First-principles data

Mg3B5C (No. 189) / phonons alone in r2SCAN, at 300 K / r2SCAN electron mean free path at 300 K, including any spin-orbit correction 35.6 nm / phonon-limited electrical resistivity at 300 K 5.48 micro-ohm cm
Cu2Ta4O11 (C2/c), temperature: 300 / Boltzmann equation in the hybrid HSE06 / average κL at 300 K (HSE06, BTE) 2.55 W/(m·K) / mean relative phonon linewidth at 300 K (BTE, HSE06) 2.87 % / coherence (tunnelling) conductivity normalised to total κL at 300 K (HSE06 + BTE) 24.99 %
Ba6Sr2Pd (No. 225) / r2SCAN+rVV10 (remark: the magnetic order is undecided) / magnetization M 0.07 μB/atom
LaSnSbO6 (No. 149) / DFT (r2SCAN) / theoretical density 6.13 g/cm3 / E_hull (compound itself excluded from the hull) -8 meV per atom / atomisation energy per atom 5.33 eV per atom